Computed values

Q: What does RPBE ΔSCF on r2SCAN+rVV10 geometries give for a surface Ir atom (bonded to H and 9 Ir; 1.2 Å below the adsorbate-free surface's top heavy atom; one of 2 alike) beside intact adsorbed Ta(NMe2)5 on Ir(111) surface with a 1/4 ML (2×2) oxygen overlayer in fcc hollow sites (θ = 0.98 nm⁻²) (remark: its lab check passed, but had no case like this; at best metastable, as a reacted form is lower)?
A: The Ir 4f7/2 core-electron binding energy (CEBE) from EF on a scale anchored to one measured line is 60.29 eV and the Ir 4f7/2 binding energy shift relative to the substrate peak is -0.51 eV.